Computed values

Within optB86b-vdW, VTaO4 in I41md (remark: doubtful: it includes the strain energy of another functional's geometry) is found to have a formation energy from the elements of -2.8 eV per atom.

Ga$_{2}$PAs in No. 156 (-1% biaxial strain in the (0001) plane) was studied in DFT (r2SCAN), where its strain perpendicular to the (0001) plane equals 0.355 %.

Within SevenNet-0 (machine-learned potential), Mg$_{2}$YNbO$_{6}$ in No. 146 is found to have a formation energy from the elements of -2.9 eV per atom.

Experimentally, unstrained BeS (F-43m) has a band gap of 5.5 eV. zincblende BeS in No. 216 (+2% biaxial strain in the (110) plane) was studied in QSGW, where its theoretical bandgap equals 4.9 eV.

Within DFT-LDA, TiSn$_{3}$Se$_{8}$ in No. 10 (+1.2% uniaxial strain along [100]) is found to have a density of states N(E) averaged over approximately E$_{F}$ ± 0.4 eV of 0.312 states/eV per atom.

Within DFT (r2SCAN), ScAlN$_{2}$ in No. 156 (+2% biaxial strain in the (11-20) plane) is found to have a strain energy E$_{s}$ of 8.219 meV atom⁻¹ and a mean in-plane stress σ$_{∥}$ (positive = tensile) of 5.500 GPa.

Within DFT (PBEsol), BAl$_{3}$P$_{3}$As in No. 25 (remark: without LO-TO splitting) is found to have a top zone-centre optical mode of 620 cm^-1.

Within DFT (r2SCAN), AuGa$_{5}$Te$_{8}$ in No. 111 is found to have an electron band mass of 0.12 m₀.

Within DFT (r2SCAN), MoNiCu2 in P4mm is found to have an electrical resistivity at 300 K of 20 μΩ·cm.

Within hybrid DFT (HSE06), B2 NiMn in Pm-3m (-1.6% uniaxial strain along [110]) is found to have a net magnetic moment μ of 2.5 μB per atom.

InAlSe3 in C2/m (at 6 GPa) was studied in HSE06+D3(BJ) (remark: without LO-TO splitting), where its top zone-centre optical mode equals 431 cm^-1.

Measurements on V2O5 (Pmmn) find a band gap of 2.2 eV. Within WC, orthorhombic V$_{2}$O$_{5}$ in No. 59 is found to have a theoretical bandgap of 1.8 eV.

Li$_{2}$MgPbSe$_{4}$ in No. 82 was studied in SevenNet-l3i5 (machine-learned potential), where its compression modulus equals 27 GPa.

MnCo$_{2}$Sn$_{3}$ in No. 65 (-1% biaxial strain in the (100) plane) was studied in DFT (PBEsol) (remark: without LO-TO splitting), where its top zone-centre optical mode equals 280 cm^-1.

Within DFT (r2SCAN), MnRuPdAl in No. 216 (on the lattice of MnRuNiAl) is found to have a density of states N(E) averaged over approximately E$_{F}$ ± 0.2 eV of 0.403 states/eV per atom, a mean Fermi velocity ⟨v$_{F}$⟩ of 2.369 10⁵ m/s, a spin polarization P close to the Fermi level of 79.28 % and a maximum local spin moment of 3.620 μB.

Ta$_{2}$TiB$_{6}$ in No. 191 was studied in DFT (r2SCAN), where its density of states N(E) averaged over approximately E$_{F}$ ± 0.2 eV equals 0.241 states/eV per atom.